Mg4ZnS4Te (I-4) by B3LYP (remark: doubtful: it includes the strain energy of another functional's geometry) => energy of mixing from Zn5S4Te and Mg5S4Te in the I-4 structure 17.81 meV/atom